First-principles data

Rh₅VNb₂ in Pbam, No. 55; DFT-r2SCAN; 4d orbital population per Nb atom (occupied states): 4.1; occupied Nb 4d band center relative to the Fermi level: -3.26 eV; 3d orbital population per V atom (occupied states): 3.7; occupied V 3d band center relative to the Fermi level: -1.96 eV; 4d orbital population per Rh atom (occupied states): 8.2; occupied Rh 4d band center relative to the Fermi level: -3.16 eV
Rh₂SiAs in Pmn2₁, No. 31; DFT-r2SCAN; 4p orbital population per As atom (occupied states): 3.3; occupied As 4p band center relative to the Fermi level: -4.83 eV
Ga₂Fe₂LaC in P4/mmm, No. 123; DFT-r2SCAN; 5d orbital population per La atom (occupied states): 2.3; occupied La 5d band center relative to the Fermi level: -2.88 eV; 4f orbital population per La atom (occupied states): 0.2; occupied La 4f band center relative to the Fermi level: -1.84 eV; 3d orbital population per Fe atom (occupied states): 6.7; occupied Fe 3d band center relative to the Fermi level: -2.67 eV
C₁₄H₂₆AuF₆N₁₀Ni₂O₄P in P1̄, No. 2; r²SCAN+rVV10; 1s orbital population per H atom (occupied states): 0.6; DOS-weighted average of E − E_VBM over occupied H 1s states: -6.37 eV; 2p orbital population per F atom (occupied states): 5.4; DOS-weighted average of E − E_VBM over occupied F 2p states: -6.16 eV
MnPd2Pt5 in I4/mmm; DFT-r2SCAN; 3d orbital population per Mn atom (occupied states): 5.5; occupied Mn 3d band center relative to the Fermi level: -2.83 eV; 4d orbital population per Pd atom (occupied states): 9.3; occupied Pd 4d band center relative to the Fermi level: -2.68 eV; 5d orbital population per Pt atom (occupied states): 9.0; occupied Pt 5d band center relative to the Fermi level: -3.36 eV
ZnNiSnF6 in P312; r²SCAN+U; 3d orbital population per Zn atom (occupied states): 10; DOS-weighted average of E − E_VBM over occupied Zn 3d states: -4.49 eV; 3d orbital population per Ni atom (occupied states): 8.1; DOS-weighted average of E − E_VBM over occupied Ni 3d states: -2.88 eV; 5s orbital population per Sn atom (occupied states): 1.9; DOS-weighted average of E − E_VBM over occupied Sn 5s states: -3.18 eV
Ca₂SrCl₆ in P3̄1m, No. 162; r²SCAN+rVV10; 3p orbital population per Cl atom (occupied states): 5.8; DOS-weighted average of E − E_VBM over occupied Cl 3p states: -1.09 eV
TbMn6Ge6 in P6/mmm; DFT-r2SCAN; 4p orbital population per Ge atom (occupied states): 2.9; occupied Ge 4p band center relative to the Fermi level: -3.50 eV
Ce₈CN₃Cl₄ in R3̄m, No. 166; DFT-r2SCAN; 2p orbital population per N atom (occupied states): 3.8; occupied N 2p band center relative to the Fermi level: -3.56 eV; 3p orbital population per Cl atom (occupied states): 5.3; occupied Cl 3p band center relative to the Fermi level: -6.81 eV
Ni₄Zr₂ScSi₄ in Immm, No. 71; DFT-r2SCAN; 3p orbital population per Si atom (occupied states): 3.1; occupied Si 3p band center relative to the Fermi level: -3.59 eV
GaLiSi₂O₆ clinopyroxene in C2/c, No. 15; DFT-r2SCAN; 2p orbital population per O atom (occupied states): 5.1; DOS-weighted average of E − E_VBM over occupied O 2p states: -2.52 eV
Ni₉MgLa₂ in R3m, No. 160; DFT-r2SCAN; 5d orbital population per La atom (occupied states): 2.8; occupied La 5d band center relative to the Fermi level: -2.87 eV; 4f orbital population per La atom (occupied states): 0.3; occupied La 4f band center relative to the Fermi level: -1.83 eV; 3d orbital population per Ni atom (occupied states): 8.9; occupied Ni 3d band center relative to the Fermi level: -1.84 eV
In₃Zn₃Sc₂ in P6̄m2, No. 187; DFT-r2SCAN; 5p orbital population per In atom (occupied states): 2.7; occupied In 5p band center relative to the Fermi level: -3.35 eV
Rh₃RuLa₂Sb₄ in P4̄m2, No. 115; DFT-r2SCAN; 4d orbital population per Rh atom (occupied states): 8.5; occupied Rh 4d band center relative to the Fermi level: -2.82 eV; 5s orbital population per Sb atom (occupied states): 1.5; occupied Sb 5s band center relative to the Fermi level: -10.26 eV; 5p orbital population per Sb atom (occupied states): 3.3; occupied Sb 5p band center relative to the Fermi level: -3.93 eV
HgCeF₆ in Fm3̄m, No. 225; DFT-r2SCAN; 2p orbital population per F atom (occupied states): 5.5; DOS-weighted average of E − E_VBM over occupied F 2p states: -2.03 eV
GaCuPdMn in F4̄3m, No. 216; DFT-r2SCAN; 3d orbital population per Mn atom (occupied states): 5.5; occupied Mn 3d band center relative to the Fermi level: -3.25 eV; 4d orbital population per Pd atom (occupied states): 9.3; occupied Pd 4d band center relative to the Fermi level: -3.78 eV; 3d orbital population per Cu atom (occupied states): 9.7; occupied Cu 3d band center relative to the Fermi level: -3.38 eV
PdCaIO₆ in P3̄1c, No. 163; DFT-r2SCAN; 4d orbital population per Pd atom (occupied states): 8.1; DOS-weighted average of E − E_VBM over occupied Pd 4d states: -3.49 eV; 5p orbital population per I atom (occupied states): 1.4; DOS-weighted average of E − E_VBM over occupied I 5p states: -7.63 eV; 2p orbital population per O atom (occupied states): 4.9; DOS-weighted average of E − E_VBM over occupied O 2p states: -3.92 eV
Zn₆CuRhBa₂ in Fm3̄m, No. 225; DFT-r2SCAN; 3d orbital population per Zn atom (occupied states): 10; occupied Zn 3d band center relative to the Fermi level: -7.37 eV
La2Co2Br in P-6m2; DFT-r2SCAN; 4p orbital population per Br atom (occupied states): 5.4; occupied Br 4p band center relative to the Fermi level: -5.89 eV
CrPSe₃ in P2₁/m, No. 11; r²SCAN+rVV10; 3d orbital population per Cr atom (occupied states): 4.8; DOS-weighted average of E − E_VBM over occupied Cr 3d states: -2.65 eV; 3p orbital population per P atom (occupied states): 3.0; 4p orbital population per Se atom (occupied states): 4.4; DOS-weighted average of E − E_VBM over occupied Se 4p states: -3.56 eV
SnGa₃Ni₄Ba₂ in P4̄m2, No. 115; DFT-r2SCAN; 4p orbital population per Ga atom (occupied states): 2.5; occupied Ga 4p band center relative to the Fermi level: -2.44 eV; 5s orbital population per Sn atom (occupied states): 1.5; occupied Sn 5s band center relative to the Fermi level: -7.43 eV; 5p orbital population per Sn atom (occupied states): 3.0; occupied Sn 5p band center relative to the Fermi level: -2.94 eV
ZnAuTi in P6₃/mmc, No. 194; DFT-r2SCAN; 3d orbital population per Ti atom (occupied states): 3.0; occupied Ti 3d band center relative to the Fermi level: -1.77 eV; 5d orbital population per Au atom (occupied states): 9.6; occupied Au 5d band center relative to the Fermi level: -5.42 eV; 3d orbital population per Zn atom (occupied states): 9.9; occupied Zn 3d band center relative to the Fermi level: -7.64 eV
GaAu₄Mg₂Y in R3̄m, No. 166; DFT-r2SCAN; 4d orbital population per Y atom (occupied states): 2.2; occupied Y 4d band center relative to the Fermi level: -2.52 eV; 5d orbital population per Au atom (occupied states): 9.7; occupied Au 5d band center relative to the Fermi level: -5.09 eV; 4s orbital population per Ga atom (occupied states): 1.5; occupied Ga 4s band center relative to the Fermi level: -6.42 eV
RaCaOsO6 in P312; DFT-r2SCAN; 5d orbital population per Os atom (occupied states): 4.6; DOS-weighted average of E − E_VBM over occupied Os 5d states: -5.39 eV; 2p orbital population per O atom (occupied states): 4.9; DOS-weighted average of E − E_VBM over occupied O 2p states: -1.97 eV
YAuGe in P-62m; DFT-r2SCAN; 4p orbital population per Ge atom (occupied states): 3.3; occupied Ge 4p band center relative to the Fermi level: -3.09 eV
LaRh2GaSb in P4/nmm; DFT-r2SCAN; 4s orbital population per Ga atom (occupied states): 1.1; occupied Ga 4s band center relative to the Fermi level: -6.68 eV; 4p orbital population per Ga atom (occupied states): 2.0; occupied Ga 4p band center relative to the Fermi level: -2.85 eV; 5s orbital population per Sb atom (occupied states): 1.4; occupied Sb 5s band center relative to the Fermi level: -10.32 eV
AlIrRhY₂ in Imm2, No. 44; DFT-r2SCAN; 4d orbital population per Y atom (occupied states): 2.0; occupied Y 4d band center relative to the Fermi level: -2.62 eV; 4d orbital population per Rh atom (occupied states): 8.5; occupied Rh 4d band center relative to the Fermi level: -2.63 eV; 5d orbital population per Ir atom (occupied states): 8.1; occupied Ir 5d band center relative to the Fermi level: -2.82 eV
Al₆FeGe₂ in P6̄2m, No. 189; DFT-r2SCAN; 4p orbital population per Ge atom (occupied states): 3.1; occupied Ge 4p band center relative to the Fermi level: -3.75 eV
Sb₄O₅F₂ in P2₁/c, No. 14; r²SCAN+rVV10; 5s orbital population per Sb atom (occupied states): 1.5; DOS-weighted average of E − E_VBM over occupied Sb 5s states: -6.37 eV; 5p orbital population per Sb atom (occupied states): 1.5; DOS-weighted average of E − E_VBM over occupied Sb 5p states: -4.03 eV; 2p orbital population per O atom (occupied states): 5.0; DOS-weighted average of E − E_VBM over occupied O 2p states: -3.73 eV
Ag5ScF8 in C2; DFT-r2SCAN; 4d orbital population per Ag atom (occupied states): 9.9; DOS-weighted average of E − E_VBM over occupied Ag 4d states: -1.09 eV; 3d orbital population per Sc atom (occupied states): 1.0; DOS-weighted average of E − E_VBM over occupied Sc 3d states: -4.82 eV; 2p orbital population per F atom (occupied states): 5.7; DOS-weighted average of E − E_VBM over occupied F 2p states: -4.02 eV
CuGdSrTeSe₂ in Cmcm, No. 63; r²SCAN+rVV10; 5d orbital population per Gd atom (occupied states): 1.9; 4f orbital population per Gd atom (occupied states): 7.1; DOS-weighted average of E − E_VBM over occupied Gd 4f states: -5.27 eV; 3d orbital population per Cu atom (occupied states): 9.8; DOS-weighted average of E − E_VBM over occupied Cu 3d states: -2.16 eV; 5s orbital population per Te atom (occupied states): 1.7
Au₄Pd₅ in C2/m, No. 12; DFT-r2SCAN; 4d orbital population per Pd atom (occupied states): 9.4; occupied Pd 4d band center relative to the Fermi level: -2.00 eV; 5d orbital population per Au atom (occupied states): 9.7; occupied Au 5d band center relative to the Fermi level: -3.85 eV